titania, (101) film, around 10 angstroms thick, outermost oxygen swapped out for sulfur
functional: PBEsol
average nearest-neighbor distance: 1.903 Å
distance between the outermost atomic planes: 10.17 Å
distance from a substituent to the closest unsubstituted atom of the slab: 2.261 Å